Simulation summary

According to r2SCAN meta-GGA, Cu$_{2}$Ni$_{5}$La$_{4}$ [P2/m] has a bulk modulus of 71 GPa.
According to r2SCAN meta-GGA, AlMoVTi [F-43m] has a saturation magnetic polarisation J$_{s}$ of 0.032 T and a spin polarisation P(E$_{F}$) of -18 %.
According to HSE06 hybrid DFT, RbFeSe$_{2}$O$_{8}$ [P321] has a computed E$_{g}$ (direct) of 3.68 eV.
According to r2SCAN meta-GGA, Pt$_{3}$Pd$_{5}$ [I-4m2] has a cell volume per atom of 15.0 Å^3/atom.